Computed values

Task: estimate the SevenNet-l3i5 (machine-learned potential) result for Ca1 Fe3 La1 O9 Sr1 (No. 156).
Answer: ω_max(Γ) of the simulation cell 503.4 cm⁻¹

Q: What does MACE-MPA-0 (machine-learned potential) give for Pb2MgN6Ge6O6 (R-3)?
A: The ω_max(Γ) of the simulation cell is 680.1 cm⁻¹.